Computed values

DFT (PBEsol) gives the 180° domain wall on (10-10) in R3c LiNbO3 (the X wall, at +1% biaxial strain across the polar axis) a domain wall width 2ξ from a tanh fit of 2.2 Å.

DFT (PBEsol) gives the (110) 180° DW in the tetragonal phase of PbTiO3 (at -1% biaxial strain across the polar axis) (remark: the same calculation in r2SCAN+rVV10 missed its lab check) a domain wall width 2ξ from a tanh fit of 2.4 Å.

r²SCAN+rVV10 predicts that the 180° domain wall on (10-10) in R3c LiTaO3 (the X wall, at +2% biaxial strain across the polar axis) has a domain wall width 2ξ from a tanh fit of 2.5 Å.

DFT (PBEsol) gives the (110) 180° DW in the tetragonal phase of BaTiO3 (at -1.5% biaxial strain across the polar axis) (remark: the same calculation in r2SCAN+rVV10 missed its lab check) a domain wall width 2ξ from a tanh fit of 3.1 Å.